Crystal; Space group; Case; Functional; Remark; Result
polar orthorhombic hafnium dioxide; Pca21, No. 29; V_O–Si_Hf center, charge +1, spin 1/2, on the O site with 4 Hf at a mean 2.18 Å, about C1 symmetry, nucleus: Hf with 6 O at 2.03 to 2.23 Å, 3.48 Å from the atom with the most spin; PBEsol on HSE06 geometries; the electron may be partly the host's own; integrated spin magnetization in the atom's Voronoi volume 0.198 electrons
GaP (gallium monophosphide); -; Cr_Ga, charge 0, spin 3/2, about C3v symmetry, nucleus: Ga with 4 P at 2.35 to 2.36 Å, 3.81 Å from the atom with the most spin, mean of 3 alike; DD-PBE0 on HSE06 geometries; -; integrated spin magnetization in the atom's Voronoi volume 0.006 electrons
beta-Si3N4; P63/m; Rh on Si's site, charge 0, spin 1/2, about Cs symmetry, nucleus: Si with 4 N at 1.69 to 1.74 Å, 3.13 Å from the atom with the most spin, mean of 2 alike; HSE06 hybrid DFT; -; "integrated spin magnetization in the atom's Voronoi volume 0.010 electrons; integrated s spin density inside the atomic PAW sphere 0.002 electrons; atomic p spin population ρ_p (PAW sphere) 0.003 electrons; d-orbital spin population in the atom's PAW sphere 0.004 electrons"
4H-carborundum; -; Sc_Si–Cl_C center, 4H polytype, charge +1, spin 1/2, on the quasi-cubic site of C and the quasi-cubic site of Si, about Cs symmetry, nucleus: Sc with 4 C at 2.06 to 2.36 Å and 1 Cl at 2.49 Å, part of the defect, 4.11 Å from the atom with the most spin; r2SCAN on HSE06 geometries; -; integrated spin magnetization in the atom's Voronoi volume 0.002 electrons
bixbyite indium sesquioxide; Ia-3, No. 206; Cd_In, charge +1, spin 1, on the In site with 6 O at a mean 2.19 Å, about C2 symmetry, nucleus: Cd with 6 O at 2.15 to 2.36 Å, part of the defect, 2.34 Å from the atom with the most spin; HSE06 hybrid DFT; a lower, rearranged state exists; "integrated spin magnetization in the atom's Voronoi volume 0.069 electrons; integrated s spin density inside the atomic PAW sphere -0.032 electrons; atomic p spin population ρ_p (PAW sphere) -0.029 electrons; d-orbital spin population in the atom's PAW sphere 0.122 electrons; f component of the site's PAW-sphere spin magnetisation 0.005 electrons"
HfZrO4; Pc; Ga on Hf's site next to Ta on Hf's site, polar orthorhombic phase, Hf and Zr in alternate (001) planes, charge -1, spin 1/2, about C1 symmetry, nucleus: Hf with 7 O at 2.04 to 2.26 Å, 3.77 Å from the atom with the most spin; DD-PBE0 on HSE06 geometries; -; integrated spin magnetization in the atom's Voronoi volume 0.005 electrons
α-quartz GeO2; P3121; F on O's site next to Si on Ge's site, charge 0, spin 1/2, about C1 symmetry, nucleus: F with 1 Si at 1.60 Å, part of the defect, 2.54 Å from the atom with the most spin; HSE06 hybrid DFT; this charge is never the stable one; "integrated spin magnetization in the atom's Voronoi volume 0.093 electrons; integrated s spin density inside the atomic PAW sphere 0.006 electrons; atomic p spin population ρ_p (PAW sphere) 0.036 electrons"
wurtzite AlN; P63mc; Pt on Al's site, charge +1, spin 1, about C3v symmetry, nucleus: Al with 4 N at 1.87 to 1.91 Å, 2.99 Å from the atom with the most spin, mean of 3 alike; PBEsol on HSE06 geometries; -; integrated spin magnetization in the atom's Voronoi volume 0.003 electrons
tetragonal strontium titanium oxide; -; Ni_Ti, charge -2, spin 1, about C4h symmetry, nucleus: Ni with 6 O at 2.04 Å, part of the defect and with the most spin; DD-PBE0 on HSE06 geometries; some of the distortion may be the host's own; integrated spin magnetization in the atom's Voronoi volume 1.698 electrons
sinoite (disilicon dinitride oxide); -; P_Si–C_N center, charge -1, spin 1/2, about C1 symmetry, nucleus: Si with 1 O at 1.63 Å and 3 N at 1.73 to 1.75 Å, 2.99 Å from the atom with the most spin; HSE06 hybrid DFT; this charge is never the stable one; "integrated spin magnetization in the atom's Voronoi volume 0.006 electrons; integrated s spin density inside the atomic PAW sphere -0.001 electrons; atomic p spin population ρ_p (PAW sphere) 0.001 electrons; d-orbital spin population in the atom's PAW sphere 0.002 electrons"
corundum (aluminium oxide); -; vanadium atom occupying an Al lattice site, charge +1, spin 1/2, about C1 symmetry, nucleus: V with 6 O at 1.80 to 2.00 Å, part of the defect and with the most spin; HSE06 hybrid DFT; -; "integrated spin magnetization in the atom's Voronoi volume 0.958 electrons; integrated s spin density inside the atomic PAW sphere 0.006 electrons; atomic p spin population ρ_p (PAW sphere) 0.009 electrons; d-orbital spin population in the atom's PAW sphere 0.949 electrons"
C; Fd-3m; Pd on C's site, charge 0, spin 1, about C3v symmetry, nucleus: Pd with 7 C at 1.85 to 2.50 Å, part of the defect and with the most spin; PBEsol on HSE06 geometries; -; integrated spin magnetization in the atom's Voronoi volume 0.487 electrons
cubic yttrium(III) oxide; -; Zn_Y, charge 0, spin 1/2, on the Y site with 6 O at a mean 2.28 Å, about C1 symmetry, nucleus: Y with 6 O at 2.23 to 2.37 Å, 2.37 Å from the atom with the most spin; HSE06 hybrid DFT; a lower, rearranged state exists; "integrated spin magnetization in the atom's Voronoi volume -0.006 electrons; integrated s spin density inside the atomic PAW sphere -0.001 electrons; atomic p spin population ρ_p (PAW sphere) -0.005 electrons; d-orbital spin population in the atom's PAW sphere -0.007 electrons"
rutile tin(IV) oxide; P42/mnm, No. 136; Al_Sn–Al_Sn center, charge 0, spin 1, about C1 symmetry, nucleus: Al with 6 O at 1.84 to 2.12 Å, part of the defect, 2.12 Å from the atom with the most spin; HSE06 hybrid DFT; -; "integrated spin magnetization in the atom's Voronoi volume -0.013 electrons; integrated s spin density inside the atomic PAW sphere -0.003 electrons; atomic p spin population ρ_p (PAW sphere) -0.006 electrons; d-orbital spin population in the atom's PAW sphere -0.003 electrons"
alpha-quartz silicon(IV) oxide; -; Cd_Si, charge -1, spin 1/2, about C1 symmetry, nucleus: Si with 4 O at 1.60 to 1.66 Å, 1.66 Å from the atom with the most spin; DD-PBE0 on HSE06 geometries; -; integrated spin magnetization in the atom's Voronoi volume -0.003 electrons
Ge (germanium); -; Ru_Ge, at the measured lattice, charge -1, spin 1/2, about C3v symmetry, nucleus: Ge with 4 Ge at 2.44 to 2.45 Å, 8.08 Å from the atom with the most spin, mean of 3 alike; r2SCAN on HSE06 geometries; sensitive to the k-mesh; integrated spin magnetization in the atom's Voronoi volume 0.009 electrons
rutile titanium(IV) oxide; P42/mnm, No. 136; Pt_Ti, charge -1, spin 1/2, about D2h symmetry, nucleus: Ti with 6 O at 1.91 to 2.01 Å, 2.95 Å from the atom with the most spin, mean of 2 alike; HSE06 hybrid DFT; -; "integrated spin magnetization in the atom's Voronoi volume 0.024 electrons; d-orbital spin population in the atom's PAW sphere 0.024 electrons"
zinc blende SiGe; -; Tc_Si, an ordered alloy, charge 0, spin 1/2, about D2d symmetry, nucleus: Tc with 4 Ge at 2.42 to 2.43 Å, part of the defect and with the most spin; PBEsol on HSE06 geometries; "another electronic state than HSE06's; not a gapped ground state in this method"; integrated spin magnetization in the atom's Voronoi volume 0.330 electrons
HfSiO4 (hafnium(IV) silicate); I41/amd, No. 141; P_Si–Al_Si center, charge +1, spin 1/2, about Cs symmetry, nucleus: Si with 4 O at 1.63 Å, 3.31 Å from the atom with the most spin; PBEsol on HSE06 geometries; -; integrated spin magnetization in the atom's Voronoi volume -0.001 electrons
InP (indium monophosphide); -; P_In, charge +1, spin 1/2, about C3v symmetry, nucleus: P with 4 P at 2.28 to 2.61 Å, part of the defect, 2.61 Å from the atom with the most spin; PBEsol on HSE06 geometries; its structure isn't quite that of the measured centre; integrated spin magnetization in the atom's Voronoi volume 0.145 electrons
monoclinic ZrO2; P21/c; vanadium (V, which isn't a vacancy) on Zr's site, charge 0, spin 1/2, about C1 symmetry, nucleus: Zr with 7 O at 2.04 to 2.29 Å, 3.15 Å from the atom with the most spin; HSE06 hybrid DFT; -; "integrated spin magnetization in the atom's Voronoi volume 0.002 electrons; integrated s spin density inside the atomic PAW sphere 0.002 electrons; d-orbital spin population in the atom's PAW sphere 0.001 electrons"
diamond cubic Si; Fd-3m; In on Si's site next to Se on Si's site, charge 0, spin 1/2, about C3v symmetry, nucleus: Si with 4 Si at 2.36 Å, 4.49 Å from the atom with the most spin, mean of 3 alike; PBEsol on HSE06 geometries; probably depends on the cell's size; integrated spin magnetization in the atom's Voronoi volume 0.002 electrons
zinc-blende GaAs; F-43m; S on As's site next to interstitial H, charge +1, spin 1/2, about C3v symmetry, nucleus: Ga with 4 As at 2.44 to 2.45 Å, 5.86 Å from the atom with the most spin, mean of 3 alike; r2SCAN on HSE06 geometries; this charge is never the stable one; integrated spin magnetization in the atom's Voronoi volume 0.005 electrons
ZnO (zinc monoxide); -; Li_Zn–Ag_Zn center, charge -1, spin 1/2, about Cs symmetry, nucleus: Ag with 4 O at 2.02 to 2.31 Å, part of the defect and with the most spin; DD-PBE0 on HSE06 geometries; -; integrated spin magnetization in the atom's Voronoi volume 0.430 electrons
MgO; Fm-3m; Mn on Mg's site, charge 0, spin 5/2, about Oh symmetry, nucleus: Mn with 6 O at 2.16 Å, part of the defect and with the most spin; DD-PBE0 on HSE06 geometries; -; integrated spin magnetization in the atom's Voronoi volume 4.617 electrons
β-Ga2O3; C2/m; N on O's site next to Zn on Ga's site, charge +3, spin 1/2, on the Ga site with 4 O at a mean 1.84 Å and the O site with 3 Ga at a mean 1.91 Å, about Cs symmetry, nucleus: Ga with 6 O at 1.86 to 2.25 Å, 2.62 Å from the atom with the most spin; PBEsol on HSE06 geometries; -; integrated spin magnetization in the atom's Voronoi volume 0.009 electrons